compound, space group, theory, minimum distance from Mo to its nearest neighbors [Å], first-shell Mo bond distance (max.) [Å]
MoSTe, Cm, r2SCAN+D3(BJ), 2.385, 2.727
La2CrMoO8, C2, DFT-PBEsol, 1.790, 1.813
ScMo5, C2/m, DFT (r2SCAN), 2.632, 3.340
β-HfMo2O8, C2/c, hybrid DFT (HSE06), 1.661, 2.024